DFT results

- (1 1 0)-oriented PdRuP surface [F-43m], thickness t = 5.9 Å: SCAN+rVV10 mean density of states in a window of roughly ±0.2 eV centred on EF 0.675 states/eV per atom
- NaGaBr4 [Pnma], neutral Br vacancy (site 2 of 3), 24-atom cell: r2SCAN meta-GGA total magnetization of the cell 1 μ_B, maximum site-projected spin moment 0.276 μ_B
- (1 1 0)-oriented In3AuZr4 surface [P4/mmm], thickness t = 4.4 Å: r2SCAN meta-GGA E_surf 1.4 J/m²
- α-MoO3 [Pnma], Fe substituting for Mo, 12.5% Fe: EV93 total magnetization of the cell 2 μ_B, maximum site-projected spin moment 1.525 μ_B
- Pd5Mo [Cmmm]: r2SCAN-L mean density of states in a window of roughly ±0.4 eV centred on EF 0.943 states/eV per atom
- Zn3Hf3N [Fd-3m], point defect Y(Hf), 1 out of 12: optB88-vdW (remark: doubtful: it includes the strain energy of another functional's geometry) substitution energy E_sub 0.3 eV
- Pt8SrBaB2 [P6/mmm]: DFT (PBEsol) mean density of states in a window of roughly ±0.4 eV centred on EF 0.512 states/eV per atom
- Sn2AuAgSc2S8 [Imm2]: DFT (PBEsol) Hill-averaged shear modulus GH 23.14 GPa, Hill-averaged Young's modulus 63.18 GPa, maximum zone-centre vibrational frequency of the computational cell 361.9 cm-1, mixing energy relative to ScAgSnS4 and ScAuSnS4 in the Imma structure -0.382 meV atom⁻¹, ν_VRH 0.365, longitudinal sound velocity vl (polycrystalline) 4.717 km s⁻¹
- SnZrHf4N8 [Amm2]: DFT (PBEsol) (remark: doubtful: the cell and its end members may not have kept one structure) mixing energy relative to Hf2ZrN4 and Hf2SnN4 in the Cmcm structure -7.051 meV atom⁻¹
- Ir2La3 [R-3], point defect Ba(La) (14-fold site), 1 out of 18: HSE06 hybrid DFT mean density of states in a window of roughly ±0.4 eV centred on EF 0.608 states/eV per atom
- InBi2SbTe6, (010)-oriented film, about 10 Å thick, orientation given in the ordered crystal's axes, with vanadium in place of the outermost antimony: DFT-LDA mean density of states in a window of roughly ±0.2 eV centred on EF 0.662 states/eV per atom, degree of spin polarisation around EF 27.72 %, maximum site-projected spin moment 2.303 μ_B
- Zr3Ti3GaSb2 [P-62m], Hf substituting for Ti, 11.1% Hf: r2SCAN+SOC mean density of states in a window of roughly ±0.4 eV centred on EF 0.502 states/eV per atom
- Bi2In6Co [P-62m]: PBEsol+DMFT long-time d-shell moment in the paramagnet (maximum over sites) 0.299 μ_B, maximum short-time (τ = 0) d-shell moment 1.440 μ_B, quasiparticle mass enhancement factor m*/mb 1.200
- Fe2ScLaO6 [R3]: optPBE-vdW (remark: doubtful: the moment doesn't fit the electron count, so bands are partly filled on this k-mesh) maximum site-projected spin moment 3.317 μ_B
- (0 0 1)-oriented PtCaSi surface [P213], thickness t = 12.6 Å: rMS-RPBEl mean density of states in a window of roughly ±0.2 eV centred on EF 0.463 states/eV per atom
- ordered Mg0.5Zn2.5Au [C2/m]: r2SCAN+SOC calculated energy band gap 0.0 eV
- (1 0 0)-oriented GaNi2Y2 surface [Immm], thickness t = 6.2 Å: HSE06 hybrid DFT (remark: doubtful: it includes the strain energy of another functional's geometry) E_surf 1.4 J/m²
- (1 0 1)-oriented AlPd2Pt surface [I4/mcm], thickness t = 11.1 Å: DFT-LDA (remark: doubtful: it includes the strain energy of another functional's geometry) E_surf 2.0 J/m²
- SnMgSi2O6, neutral point defect V(O) (next to 1 Mg and 2 Si) in a sheet, 30-site supercell: DFT-LDA (remark: doubtful) electron affinity χ 1.3 eV
- InSb2Se3 [P-3m1], point defect As(Sb) (3-fold site), 1 out of 12: PET-OMat-S+D3(BJ) (machine-learned potential) substitution energy E_sub -0.1 eV
- NiAs-type SnAu: SCAN mean density of states in a window of roughly ±0.4 eV centred on EF 0.316 states/eV per atom
- GaAg2Mg6 [P-3m1], neutral point defect Ga(Ag), 36-atom supercell, referenced to the pure elements: DFT-LDA (remark: doubtful: it includes the strain energy of another functional's geometry) formation energy 0.4 eV
- Pd2Nb3 [I4/mmm], neutral point defect B(i), 25-site supercell: r2SCAN meta-GGA greatest distance moved by any host atom 0.162 Å
- Na2KCsTe2 [P-3m1]: DFT (PBEsol) wavenumber of the lowest-lying optical phonon at the Brillouin zone centre (negative if imaginary) 44.09 cm-1, average electronic part of the relative permittivity 4.450, static refractive index n(0) averaged over directions 2.110